At the PBEsol+DMFT level, the (11-20) surface of Ta2VO6 in P-31m (5.2 Å film) shows a long-time d-shell moment in the paramagnet (maximum over sites) of 2.886 Bohr magnetons and a largest instantaneous d-electron local moment of 2.999 Bohr magnetons.
According to PBEsol+DMFT, a Sn substitutional on Mn (Sn_Mn) in L21 Co2MnGa (1 in every 8 substituted) has a long-time d-shell moment in the paramagnet (maximum over sites) of 3.377 Bohr magnetons and a largest instantaneous d-electron local moment of 3.571 Bohr magnetons.
According to PBEsol+DMFT, Zr3Fe2Ir in P4/mmm, no. 123 has a long-time d-shell moment in the paramagnet (maximum over sites) of 0.633 Bohr magnetons, a largest instantaneous d-electron local moment of 1.805 Bohr magnetons and a mass enhancement factor of 1.759.
According to PBEsol+DMFT, TiSb in P213 has a long-time d-shell moment in the paramagnet (maximum over sites) of 0.131 Bohr magnetons, a largest instantaneous d-electron local moment of 1.674 Bohr magnetons and a mass enhancement factor of 1.199.
At the PBEsol+DMFT level, the (001) surface of Co2Ge in P4/nmm (5.8 Å film) shows a long-time d-shell moment in the paramagnet (maximum over sites) of 0.992 Bohr magnetons, a largest instantaneous d-electron local moment of 1.598 Bohr magnetons and a mass enhancement factor of 2.500.
At the PBEsol+DMFT level, MoIr2Co in Ama2, no. 40 shows a long-time d-shell moment in the paramagnet (maximum over sites) of 0.341 Bohr magnetons, a largest instantaneous d-electron local moment of 1.762 Bohr magnetons and a mass enhancement factor of 1.343.
According to PBEsol+DMFT, a Co substitutional on Zr (Co_Zr) in c-zirconium(IV) nitride in I-43d, no. 220 (1 in every 12 substituted) has a long-time d-shell moment in the paramagnet (maximum over sites) of 0.623 Bohr magnetons and a largest instantaneous d-electron local moment of 1.501 Bohr magnetons.
According to PBEsol+DMFT, WCo3 in I4/mmm, no. 139 has a long-time d-shell moment in the paramagnet (maximum over sites) of 0.257 Bohr magnetons, a largest instantaneous d-electron local moment of 1.460 Bohr magnetons and a mass enhancement factor of 1.480.
At the PBEsol+DMFT level, Zr2Ti2CrN5 in I4/mmm shows a long-time d-shell moment in the paramagnet (maximum over sites) of 2.961 Bohr magnetons and a largest instantaneous d-electron local moment of 3.235 Bohr magnetons.
At the PBEsol+DMFT level, LaCr2P2 in I4/mmm, no. 139 shows a long-time d-shell moment in the paramagnet (maximum over sites) of 0.973 Bohr magnetons, a largest instantaneous d-electron local moment of 2.183 Bohr magnetons and a mass enhancement factor of 2.056.
At the PBEsol+DMFT level, the (110) surface plane of Fe2HfF8 in I-42m, no. 121 (3.5 Å thin film) shows a long-time d-shell moment in the paramagnet (maximum over sites) of 3.931 Bohr magnetons and a largest instantaneous d-electron local moment of 3.940 Bohr magnetons.
At the PBEsol+DMFT level, neutral Hg on the Ti site (Hg_Ti) in Ti2HgBr4 in C2/m, no. 12 (28-site supercell) shows a long-time d-shell moment in the paramagnet (maximum over sites) of 0.676 Bohr magnetons and a largest instantaneous d-electron local moment of 1.686 Bohr magnetons.